{"compound": "Hf(CH3NCH2)(N(CH3)2)2Cp adsorbed on Si-terminated HfSi(210) (axes b < c < a)", "method": "optB88-vdW//rev-vdW-DF2", "remark": "the same calculation in rev-vdW-DF2 missed its lab check", "formation energy relative to Hf(s), CH4(g), NH3(g) and H2(g) [eV]": 6.88}
{"compound": "hydroxylated α-cristobalite SiO2(101) (single silanols, 4.9 OH/nm²)", "system": "reaction Si-O-H* + InMe3 → Si-O-InMe2* + CH4 (next cycle's ligand exchange; following O-H* + SiCl4 → O-SiCl3* + HCl and then O-SiCl3* + H2O → O-SiCl2(OH)* + HCl and then O-SiCl2(OH)* + H2O → O-SiCl(OH)2* + HCl and then O-SiCl(OH)2* + H2O → O-Si(OH)3* + HCl; the grafted Si is bonded to one O of the surface), A_cell = 1.63 nm²", "method": "HSE06-D3(BJ)//r2SCAN+rVV10", "calculated thin-slab band gap with surface states for the starting surface [eV]": 7.65, "energy of the slab's highest occupied state with respect to vacuum prior to reaction [eV]": -8.90, "vacuum-referenced LUMO level of the slab prior to the reaction [eV]": -1.25, "calculated electronic gap of the thin slab model with its surface states in the TS structure [eV]": 5.58, "calculated final-state band gap Eg of the thin slab (with surface states, without any gas-phase product) [eV]": 5.81, "post-reaction HOMO level of the slab relative to E_vac (any gaseous by-product removed) [eV]": -7.36}
{"compound": "wurtzite aluminum nitride", "system": "Hf–O complex (Hf_Al–O_N), defect charge of -2", "method": "r2SCAN", "remark": "such values missed their lab check", "initial-state N 1s core-level binding-energy shift relative to the perfect crystal, averaged over 2 atoms 3.7 Å from the defect center [eV]": -1.10, "N 1s binding energy shift relative to defect-free bulk in the initial-state approximation (single atom 3.8 Å from the defect centre) [eV]": -0.89}
{"compound": "H3PO4-induced splitting of Ge(OGeH3)2(OH)-OGeH3 (GeO2 model cluster) at its Ge–O bond under aqueous conditions", "system": "1 M etchant, 3 more waters treated explicitly, associative channel", "method": "LC-ωPBE-D3(BJ)/SMD//B3LYP-D4", "remark": "this method missed its lab check", "product-complex free energy at 25 °C, referenced to the free reactants [kJ mol⁻¹]": 16.4}
{"compound": "rutile tin dioxide", "space_group": "#136", "system": "In substituting for Sn (In_Sn), charge 0, spin 1/2, about Cs symmetry, nucleus: Sn with 6 O at 2.04 to 2.07 Å, 4.74 Å from the atom with the most spin", "method": "HSE06", "remark": "the isotropic part lacks core polarization", "principal ¹¹⁹Sn hyperfine coupling constant of smallest magnitude [MHz]": 11.3, "A(¹¹⁹Sn) principal value (middle in magnitude) [MHz]": 11.4, "tin-119 hyperfine tensor eigenvalue with the largest absolute value [MHz]": 12.4}
{"compound": "BiSbTe3", "space_group": "#10", "system": "Re substituting for Bi (Re_Bi), ordered alloy", "method": "r2SCAN+rVV10 with HSE06 band edges", "remark": "this method missed its lab check", "most positive thermodynamically stable charge state [e]": 1}
{"compound": "the reaction Rh(MeCp)(chd)* → Rh(MeCp)* + chd* on Rh(111) precovered with 7.6 O per nm²", "system": "1.57 nm² cell, chd: 1,3-cyclohexadiene", "method": "harmonic transition-state theory on r2SCAN+rVV10//rev-vdW-DF2", "remark": "the same calculation in rev-vdW-DF2 missed its lab check on clean surfaces' barriers; the layer has a lower arrangement that the search missed; the search may have missed a lower arrangement of the layer; any barrier to entering the layer is left out; DFT didn't follow the whole path; the slab's lower magnetic state isn't used; may be too fast, as any rise to the separated fragments isn't counted", "base-10 logarithm of the reaction probability per incident gas molecule at 300 °C, if not blocked by the layer": -0.5}
{"compound": "vanadium aluminum carbide (V2AlC)", "space_group": "#194", "system": "Cr substituting for vanadium (Cr_V)", "method": "optB86b-vdW on r2SCAN geometries", "local magnetic moment on Cr [μB]": 0}
{"compound": "clean AlAs (110)", "system": "neutral Cd atom on Al's site, in-plane supercell area 1.36 nm²", "method": "r2SCAN+rVV10", "Bader charge of the Cd atom in the top atomic layer [e]": 0.51, "Cd Bader charge, second atomic layer [e]": 0.50, "Bader charge of Cd in the third atomic layer [e]": 0.52, "net Bader charge on the Cd atom, fourth atomic layer [e]": 0.53, "sixth-layer Cd Bader charge [e]": 0.53}
{"compound": "hexagonal lanthanum oxide", "space_group": "#164", "system": "N–Si complex (N_O–Si_La), charge +3, at a 4-fold site of O, C1 symmetry, local vibrational mode: the 4th highest of 5", "method": "r2SCAN", "remark": "its lab check passed, but had no case like this", "Δω_harm (²⁸Si→³⁰Si at defect Si) [cm⁻¹]": -6.1}
{"compound": "SiO2 on (11-20)-oriented SiC (4H polytype)", "system": "Si atom (bonded to 4 C at 1.87 to 1.93 Å; 3.0 Å from the defect's centre; 3.8 Å into the 4H-SiC from the interface) at a Si vacancy (charge +1; spin moment 1 μB; 2.2 Å into the 4H-SiC from the interface) in a stack", "method": "HSE06 ΔSCF", "remark": "atoms' shifts narrowly missed their lab check; one small model of the interface; the mean of any spin-split line; includes a wider rearrangement of the stack; atoms move off their sites; the frozen core made Si's shifts 12% too large in test molecules", "XPS binding-energy shift of Si 2p from the same atom's defect-free value [eV]": 0.50}
{"compound": "amorphous In-Ga-Zn oxide (In:Ga:Zn = 2:1:3)", "system": "Zn atom (bonded to 4 O; to 5 O without the defect; 2.82 Å from the defect) at interstitial H (charge -1; as a hydroxyl; nearest metals Zn at 2.5 Å, In at 2.7 Å, Zn at 2.7 Å, Zn at 2.8 Å and In at 3.1 Å)", "method": "r2SCAN", "remark": "such values missed their lab check; a learned potential made the glass; metals trap two of the electrons, and in HSE06 such forms are almost never as stable as charge +1; includes a lasting rearrangement of the glass", "QCC C_Q for Zn-67 [MHz]": -24.0, "asymmetry parameter η of the electric field gradient tensor": 0.42}
{"compound": "amorphous indium-gallium oxide (2:1 In:Ga)", "system": "O atom (neighbours Ga at 1.87 Å (which has 4 O), Ga at 1.88 Å (4 O), In at 2.15 Å (5 O); 1.97 Å from the defect) at an O vacancy (charge 0; the missing O was bonded to 3 In and 1 Ga; nearest metals In at 1.7 Å, In at 2.0 Å, Ga at 2.2 Å, In at 2.7 Å and Ga at 3.3 Å)", "method": "LAK with a full core hole on r2SCAN geometries", "remark": "such values missed their lab check; a learned potential made the glass; includes a lasting rearrangement of the glass", "ΔE_onset (O K-edge XAS, relative to the same atom without the defect) [eV]": 0.43, "O K-edge XAS spectral centroid relative to that of the same atom in the absence of the defect [eV]": 0.05}
{"compound": "amorphous Zn2SiO4", "system": "reaction Si-O + H2 → Si-H + H-O of one molecule with one Si-O bond, at one 1.65 Å bond picked for a low product, with the attacked Si bonded to 4 O, and the leaving O to 1 Si and 2 Zn at angles of 91° and 111° to the bond", "method": "rev-vdW-DF2 on r2SCAN+rVV10 geometries", "remark": "the same calculation in r2SCAN+rVV10 missed its lab check on reaction energies; a learned potential made the glass; other bonds change too; the search is unsure in glasses with a metal; reducing the cations instead may be far more favourable", "ΔEr with respect to the isolated gas molecule and the empty glass host (exothermic if < 0) [eV]": 0.28}
{"compound": "wurtzite Ga0.67Sc0.33N(0001) film sandwiched between two Au(111) electrodes under short-circuit boundary conditions", "system": "t = 8 cation layers, ordered zigzag chains of minority cations, fcc Au strained to film, monodomain, abrupt interfaces, layers numbered along +P", "method": "r2SCAN+rVV10", "remark": "not checked against measurements", "cation–anion polar displacement along the film normal in cation plane 7 [Å]": 0.55, "cation–anion polar displacement along the film normal in cation plane 8 [Å]": 0.62}
{"compound": "tetragonal SrTiO3", "space_group": "I4/mcm", "system": "Mn on Ti's site, charge 0, spin 3/2, about C1 symmetry, nucleus: O with 1 Ti at 1.92 Å, 1 Mn at 1.95 Å and 2 Sr at 2.66 to 2.69 Å, 1.95 Å from the atom with the most spin", "method": "HSE06", "remark": "some of the distortion may be the host's own; its structure isn't quite that of the measured centre", "p-projected spin magnetization within the atom's PAW sphere [electrons]": -0.005}
{"compound": "hafnium nitride (HfN)", "space_group": "#225", "system": "isolated 2.25 nm thick (100) slab, 10-layer slab at 300 K, current in the [001] direction", "method": "RPBE on rescaled r2SCAN geometries", "remark": "not checked against measurements", "ballistic electrical conductance per unit transverse length [G₀/nm]": 27.2, "ballistic Landauer conductance per cross-sectional area G/A [×10¹⁵ S/m²]": 0.926, "area-normalized ballistic conductance relative to bulk": 0.889, "σ/σ_bulk (same constant τ)": 0.789}
{"compound": "amorphous In-Ga-Zn oxide (In:Ga:Zn = 1:3:6)", "system": "H atom (neighbours Zn at 1.69 Å (which has 4 O), Ga at 1.74 Å (4 O); nearest O at 2.45 and 2.46 Å) at interstitial H (charge -1; as H on metal; nearest metals Zn at 1.7 Å, Ga at 1.7 Å, Zn at 2.5 Å, Zn at 2.9 Å and Zn at 3.1 Å)", "method": "HSE06 on r2SCAN geometries", "remark": "such values missed their lab check, which had only other elements; a learned potential made the glass; usually not the lowest form at this charge; the sign means little, as η is near 1", "electric quadrupole coupling constant C_Q of the ²H nucleus [MHz]": -0.044, "asymmetry parameter η of the electric field gradient tensor": 0.94}
{"compound": "m-hafnium oxide", "system": "Mg–Nb complex (Mg_Hf–Nb_Hf), charge -2, spin 1/2, about C1 symmetry, nucleus: Hf with 7 O at 2.05 to 2.25 Å, 3.39 Å from the atom with the most spin", "method": "r2SCAN on HSE06 geometries", "Voronoi spin population of the atom [electrons]": 0.009}
{"compound": "post-reaction complex for the gas-phase ligand metathesis W(CH3)F5 + Al(CH3)3 → W(CH3)2F4 + Al(CH3)2F", "system": "S = 0", "method": "PW6B95-D3(BJ)//ωB97X-D3(BJ)", "remark": "not checked against measurements", "ΔH_298 with respect to the isolated reactants [kJ mol⁻¹]": -203.4}
{"compound": "Zn2SnO4 (P4122), with 12.5% of Zn replaced by Ge (3.1 × 10^21 cm^-3)", "system": "supercell with periodic neutral dopants, first shell 4 O, lattice vectors of the undoped host (r2SCAN), local symmetry 2", "method": "r2SCAN", "remark": "not checked against measurements; another form is close in energy, and other methods may prefer it", "strain along the c axis if the cell were allowed to relax [%]": 1.180, "relative change in lattice parameter perpendicular to c at zero stress [%]": 0.700, "fractional lattice constant change divided by dopant number density [Å³]": 2.79, "calculated lattice-strain contribution to the doping-induced band gap change [eV]": -0.117}
{"compound": "reaction Al(acac)(CH3)2* → Al(acac)(CH3)* + CH3* on Al/Cu-terminated η2-CuAl(001) (axes b < c < a)", "system": "acac: acetylacetonate", "method": "rev-vdW-DF2", "r(Al···C) of the scissile bond in the transition structure [Å]": 2.07, "magnitude of the imaginary frequency at the transition state in the rigid-slab approximation [cm⁻¹]": 56, "Q_ads^TS (Bader, net) [e]": -1.73, "zero-point energy correction to the forward activation energy [eV]": -0.01}
{"compound": "cubic yttrium oxide", "space_group": "#206", "system": "Hf–N complex (Hf_Y–N_O), most stable geometry for each charge state", "method": "DD-r2SCAN", "remark": "not checked against measurements", "relaxation volume of the defect with charge -1, electron chemical potential at the VBM [Å³]": -2.2, "relaxation volume in charge state -1 with the Fermi level at the conduction band minimum [Å³]": -6.9}
{"compound": "interstitial O near the interface of amorphous Al2O3 on amorphous InGa3Zn2O8", "system": "1.9 Å into the amorphous InGa3Zn2O8 from interface 1, bonded to 2 Ga + 1 Zn at charge +1, bonded to 1 Ga + 1 In + 1 Zn at charge -2", "method": "HISS", "remark": "one site in one model; includes a wider rearrangement of the stack; the defect moves or rebonds away from this site; not converged with the cell's size; its depth differs with its charge; the same calculation in HSE06 missed its lab check", "U_eff (q = -1) [eV]": -1.77}
{"compound": "clean rutile GeO2(110) surface", "system": "etch step *Ge + *OH + HBr(g) → *Ge-Br + H2O(g) (HBr turning OH into H2O; once the site has reacted with 1 HBr), A_cell = 1.07 nm²", "method": "HSE06-D3(BJ)//r2SCAN+rVV10", "remark": "not checked against measurements; sensitive to the slab's thickness", "energy change on adsorption of the intact reactant (negative if bound) [eV]": -0.62, "E_rxn (non-interacting products minus non-interacting reactants) [eV]": 1.28, "rxn energy (sep. reactants → sep. products, best site found) [eV]": 0.51, "adsorbed product complex energy with respect to the isolated reactants [eV]": -0.79}
{"compound": "amorphous In-Ga-Zn oxide (In:Ga:Zn = 2:1:1)", "system": "O atom (bonded to 2 In and 1 Ga; 3.63 Å from the defect) at an O vacancy with one H 3.7 Å away (charge -1; as H on metal; the missing O was bonded to 1 In, 1 Ga and 1 Zn; the metals nearest to the vacant site are In at 2.2 Å, In at 2.6 Å, Ga at 3.3 Å, Zn at 3.6 Å and Ga at 3.8 Å)", "method": "LAK on r2SCAN geometries", "remark": "such values missed their lab check; a learned potential made the glass; it may ionize in a larger cell; metals trap two of the electrons, and in HSE06 such forms are almost never as stable as charge +1; includes a lasting rearrangement of the glass", "¹⁷O quadrupole coupling constant (C_Q) [MHz]": 4.05}
{"compound": "gas-phase abstraction Ni(tmeda)Cl2 + F → Ni(CH3N(CH2)CH2CH2N(CH3)CH3)Cl2 + HF", "system": "tmeda: tetramethylethylenediamine", "method": "ωB97X-D3(BJ)", "remark": "spin-contaminated", "Hirshfeld charge q(Ni) in the first product [e]": 0.20}
{"compound": "HfZrO4", "space_group": "Pc", "system": "Sc on Hf's site next to a vacancy of O, polar orthorhombic phase, Hf and Zr in alternate (001) planes, charge +2, spin 1/2, on the O site with 2 Hf and 1 Zr at a mean 2.11 Å, about C1 symmetry, nucleus: O with 2 Zr at 2.17 to 2.27 Å and 1 Sc at 2.24 Å, with the most spin", "method": "HSE06", "¹⁷O A-tensor eigenvalue of smallest magnitude [MHz]": 73.1, "intermediate-magnitude principal value of the ¹⁷O hyperfine tensor [MHz]": 74.2, "¹⁷O principal hyperfine coupling constant (largest in magnitude) [MHz]": -291, "core spin-polarisation contribution to A_iso(¹⁷O) [MHz]": 104}
{"compound": "β-Si3N4(0001) functionalized with NH2 at 6.0/nm² and NH at 6.0/nm²", "system": "band of the antisymmetric C-H stretch of CH3 bonded to C (2 modes per cell) at the reacting site after the step N-Hf(NH2)(NEtMe)2* + NH3 → N-Hf(NH2)2(NEtMe)* + HNEtMe (earlier: Hf(NEtMe)4 binds at N-H and loses NEtMe as HNEtMe, then NH3 replaces the grafted group's NEtMe with NH2, releasing HNEtMe), 1.5 nm² per periodic cell", "method": "r2SCAN+rVV10", "remark": "the product may have lower forms", "average bond length for the stretching mode [Å]": 1.093, "Cartesian interatomic force constant along the bond [eV/Å²]": 29.7}
{"compound": "InGaZnO4 in a low-density amorphous state at 5.53 g/cm³", "system": "O atom (neighbours Zn at 1.96 Å (which has 4 O), Zn at 1.98 Å (4 O), In at 2.06 Å (5 O)), quenched structure 5, no defects, broadening of 1 eV, energy axis shifted so the ZnO peak matches experiment", "method": "r2SCAN with half a core hole", "remark": "such values missed their lab check; a learned potential made the glass", "leading-edge position of the O K-edge XAS at σ_abs = 0.25 Mb [eV]": 530.56, "center of gravity of the O K-edge absorption from 528 to 548 eV [eV]": 538.49, "oxygen K-edge absorption peak energy (1st of 3 peaks) [eV]": 534.2, "O K-edge photoabsorption peak location (no. 2 of 3) [eV]": 535.6, "oxygen K-edge NEXAFS peak position (3rd peak out of 3) [eV]": 540.8}
{"compound": "gaseous InF2Br", "system": "name: bromodifluoroindium", "method": "binary-encounter-Bethe (BEB) theory on G0W0 levels//ωB97X-D3(BJ)", "remark": "not checked against measurements", "Maxwellian-averaged ionization rate coefficient at an electron temperature of 2 eV [m³/s]": 1.2e-16, "Maxwellian-averaged ionization rate coefficient at an electron temperature of 3 eV [m³/s]": 1.3e-15, "Maxwellian-averaged ionization rate coefficient at an electron temperature of 5 eV [m³/s]": 9.9e-15, "Maxwellian-averaged ionization rate coefficient at an electron temperature of 10 eV [m³/s]": 5.8e-14}
{"compound": "Ca-alloyed RP Sr4Ti3O10 (1 Sr → Ca per 2 f.u.)", "system": "relaxed to zero stress, space group P1, axes of the undistorted Ruddlesden-Popper cell, a ≤ b", "method": "r2SCAN+rVV10", "remark": "not checked against measurements", "a-axis lattice constant [Å]": 3.889, "b-axis lattice constant [Å]": 3.892, "lattice parameter c [Å]": 27.875, "cell volume divided by the number of formula units [Å³]": 210.94, "mean metal–anion–metal bridging angle between octahedra [°]": 174.5, "max(abs(α − 90°), abs(β − 90°), abs(γ − 90°)) [°]": 0.1}